{"compound": "detachment of the dmap ligand from AlH2(dmap)* on Ni2Al3(10-11) (Al-terminated)", "system": "dmap: 1-dimethylamino-2-propoxide", "method": "optB88-vdW//rev-vdW-DF2", "remark": "this method puts whole depositions too far uphill", "reaction energy (each species adsorbed separately) [eV]": 0.11}
{"compound": "N₂H₄* → 2 NH₂* on Cp-precovered Rh(111) (1.9 Cp/nm²)", "system": "A = 1.57 nm²", "method": "r2SCAN+rVV10//rev-vdW-DF2", "remark": "not checked against measurements; the slab's lower magnetic state isn't used", "reaction energy (each species adsorbed separately) [eV]": -1.49}
{"compound": "Ni(tmeda)Cl2* + AlH(CH3)2* -> Ni(tmeda)Cl* + AlH(CH3)2Cl* on the Al-terminated (100) surface of NiAl", "system": "tmeda: tetramethylethylenediamine", "method": "r2SCAN+rVV10//rev-vdW-DF2", "remark": "this method puts whole depositions too far uphill; a bond is so stretched that an adsorbate may be little more than its pieces", "reaction energy (each species adsorbed separately) [eV]": -0.03}
{"compound": "bond scission of adsorbed CH3C(CH2)O that gives CH2C(CH2)O* and H* on platinum (111)", "method": "optB88-vdW//rev-vdW-DF2", "remark": "not checked against measurements", "reaction energy (each species adsorbed separately) [eV]": -0.11}
{"compound": "reaction Ru(Me-amd)2* → Ru(CH3NC(CH3)NCH2)(Me-amd)* + H* on Al/Ru-terminated RuAl(110)", "system": "Me-amd: N,N'-dimethylacetamidinate", "method": "RPBE//rev-vdW-DF2", "remark": "this method puts whole depositions too far uphill", "reaction energy (each species adsorbed separately) [eV]": -0.19}
{"compound": "dissociation of adsorbed N2H4 into adsorbed NH2NH and H on Cl-precovered Ru(0001) (5.9 Cl atoms per nm²)", "system": "1.02 nm² cell", "method": "optB88-vdW//rev-vdW-DF2", "remark": "not checked against measurements", "reaction energy (each species adsorbed separately) [eV]": 0.06}
{"compound": "reaction Ti(CH3)2Cp2* → Ti(cyclo[CCHCHCHCH])(CH3)2(Cp)* + H* on Si/Ti-terminated C54-TiSi2(131) (axes a < b < c)", "method": "r2SCAN+rVV10//rev-vdW-DF2", "remark": "this method puts whole depositions too far uphill; an adsorbate's ring lies on the surface, and has nearly left its metal", "reaction energy (each species adsorbed separately) [eV]": 0.06}
{"compound": "the reaction SiH4* + Cl* → SiH3* + HCl* on Si-terminated tetragonal MoSi2(112) precovered with 4.8 Cl per nm²", "system": "1.24 nm² cell", "method": "RPBE//rev-vdW-DF2", "remark": "not checked against measurements; the surface itself rearranges; the layer rearranges into a higher form than its reference, and a lower one may exist", "reaction energy (each species adsorbed separately) [eV]": 0.75}